First-principles data

Q: What does DFT-PBEsol give for CoSiZn [P21/m, No. 11] (on the lattice of CoAlSi)?
A: The mean density of states in a window of roughly ±0.2 eV centred on EF is 0.442 states/eV per atom.

Q: What does DFT-PBEsol give for AgLa2Si3 [P-6m2, No. 187]?
A: The bulk modulus B0 is 86 GPa.

Task: estimate the DFT-PBEsol result for Cd2MnS3 [P63mc, No. 186] (on the lattice of Cd2ZnS3).
Answer: highest spin magnetic moment among all atomic sites 4.208 μ_B

Q: What does BLYP give for AlMg5Pd [P4/mmm, No. 123]?
A: The mean density of states in a window of roughly ±0.2 eV centred on EF is 0.345 states/eV per atom.

Task: estimate the DFT-r2SCAN result for AgInSn [R-3m, No. 166] (on the lattice of AgAuSn).
Answer: mean density of states in a window of roughly ±0.2 eV centred on EF 0.384 states/eV per atom, Drude ħω_p (rms average over x, y and z) 7.102 eV, Drude plasma frequency for light polarized in the basal plane 6.753 eV, free-carrier plasma energy in the c direction 7.754 eV, directionally averaged resistivity–mean free path product 11.03 10⁻¹⁶ Ω m² and resistivity–mean free path product in the basal plane 11.66 10⁻¹⁶ Ω m²

Task: estimate the PBEsol+DMFT result for CoNiSb4W2 [P-3m1, No. 164].
Answer: max. long-lived d moment (PM state) 0.110 μ_B, max. d-shell μ_inst 1.319 μ_B and mass enhancement m*/m 1.153

Task: estimate the SevenNet-l3i5 (machine-learned potential) result for CdCu2S2Se2Si [Fmm2, No. 42].
Answer: bulk modulus B0 64 GPa

Task: estimate the RPA@r2SCAN result for hafnium(IV) sulfide (HfS2) [R-3m, No. 166].
Answer: energy relative to the 1T phase 7.88 meV atom⁻¹

Q: What does r2SCAN+D4 give for Al3NP2 [P63mc]?
A: The V/N is 17 Å³ per atom.

Q: What does revTPSS give for IrSi2 [Fm-3m, No. 225]?
A: The mean density of states in a window of roughly ±0.2 eV centred on EF is 0.326 states/eV per atom and the avg. Fermi velocity vF is 8.113 10⁵ m/s.

Task: estimate the DFT-r2SCAN result for CaPb2SnTe4 [P4/mmm, No. 123] (+1.2% biaxial strain in the (001) plane).
Answer: cell parameter a 4.620 Å, lattice constant c 12.98 Å, D_calc 6.495 g/cc, mean nearest-neighbour (NN) spacing 3.243 Å, d_min(Ca–first shell) 3.244 Å and longest Ca bond length in the first coordination shell 3.267 Å

Task: estimate the DFT-PBEsol result for AlPtSr2 [R3m, No. 160] (+2% uniaxial strain along [11-20], other dimensions held).
Answer: minimum optical phonon frequency ω_min at the Γ point (imaginary modes negative) 70.04 cm^-1